* tetragonal W-Ru-Al compound WRuAl [I4mm, No. 107]: PBEsol single-crystal elastic constant C13 197.2 GPa, single-crystal elastic constant C33 305.6 GPa, single-crystal elastic constant C44 169.4 GPa, Drude ħω_p (rms average over x, y and z) 4.701 eV, Drude ħω_p (ab-plane component) 4.603 eV, unscreened plasma frequency along c 4.890 eV
* BaS2O6 [R3]: HSE06+D3(BJ) single-crystal elastic constant C13 -1.85 GPa, single-crystal elastic constant C33 11.65 GPa, single-crystal elastic constant C44 3.74 GPa, Poisson's ratio from the Hill-averaged bulk and shear moduli 0.291
* Ag3TeF [R3]: PBEsol single-crystal elastic constant C13 32.37 GPa, single-crystal elastic constant C33 35.61 GPa, single-crystal elastic constant C44 13.55 GPa, Poisson's ratio from the Hill-averaged bulk and shear moduli 0.373, aggregate compressional wave velocity VP 2.803 km/s, polycrystalline transverse sound velocity 1.261 km/s
* WRu2Pd [P4/mmm]: PBEsol single-crystal elastic constant C13 246.1 GPa, single-crystal elastic constant C33 468.9 GPa, single-crystal elastic constant C44 230.8 GPa, Drude ħω_p (rms average over x, y and z) 5.776 eV, Drude ħω_p (ab-plane component) 5.966 eV, unscreened plasma frequency along c 5.373 eV
* rhombohedral Sc2GeTe [R3m, No. 160]: PBEsol single-crystal elastic constant C13 56.96 GPa, single-crystal elastic constant C33 112.1 GPa, single-crystal elastic constant C44 48.61 GPa, Drude ħω_p (rms average over x, y and z) 2.544 eV, Drude ħω_p (ab-plane component) 2.321 eV, unscreened plasma frequency along c 2.938 eV
* tetragonal barium gallium oxide Ba3Ga2O6 [I4/mmm, No. 139]: PBEsol single-crystal elastic constant C13 61.12 GPa, single-crystal elastic constant C33 184.1 GPa, single-crystal elastic constant C44 44.95 GPa, Poisson's ratio from the Hill-averaged bulk and shear moduli 0.306, aggregate compressional wave velocity VP 5.164 km/s, polycrystalline transverse sound velocity 2.731 km/s
* tetragonal Pt-Rh-Al compound PtRhAl2 [I-4m2, No. 119]: PBEsol single-crystal elastic constant C13 140.2 GPa, single-crystal elastic constant C33 273.5 GPa, single-crystal elastic constant C44 23.23 GPa, Drude ħω_p (rms average over x, y and z) 5.422 eV, Drude ħω_p (ab-plane component) 5.785 eV, unscreened plasma frequency along c 4.611 eV
* trigonal Ca2SeH2 [P-3m1, No. 164]: PBEsol single-crystal elastic constant C13 30.43 GPa, single-crystal elastic constant C33 95.30 GPa, single-crystal elastic constant C44 37.31 GPa, Poisson's ratio from the Hill-averaged bulk and shear moduli 0.222, aggregate compressional wave velocity VP 5.529 km/s, polycrystalline transverse sound velocity 3.306 km/s
* tetragonal silver tetraiodozincate [I-4, No. 82]: PBEsol single-crystal elastic constant C13 13.54 GPa, single-crystal elastic constant C33 21.30 GPa, single-crystal elastic constant C44 9.83 GPa, Poisson's ratio from the Hill-averaged bulk and shear moduli 0.309, aggregate compressional wave velocity VP 2.254 km/s, polycrystalline transverse sound velocity 1.186 km/s
* trigonal lithium strontium selenide Li2SrSe2 [P-3m1, No. 164]: PBEsol single-crystal elastic constant C13 23.74 GPa, single-crystal elastic constant C33 77.72 GPa, single-crystal elastic constant C44 29.79 GPa, Poisson's ratio from the Hill-averaged bulk and shear moduli 0.219, aggregate compressional wave velocity VP 4.447 km/s, polycrystalline transverse sound velocity 2.667 km/s
* tetragonal Y2SiS [P4/mmm, No. 123]: LDA single-crystal elastic constant C13 22.76 GPa, single-crystal elastic constant C33 235.2 GPa, single-crystal elastic constant C44 42.61 GPa, Poisson's ratio from the Hill-averaged bulk and shear moduli 0.245, aggregate compressional wave velocity VP 6.006 km/s, polycrystalline transverse sound velocity 3.492 km/s
* trigonal HfZr3S3Se5 [P3m1, No. 156]: HSE06+D3(BJ) single-crystal elastic constant C13 12.21 GPa, single-crystal elastic constant C33 58.41 GPa, single-crystal elastic constant C44 17.64 GPa, Poisson's ratio from the Hill-averaged bulk and shear moduli 0.208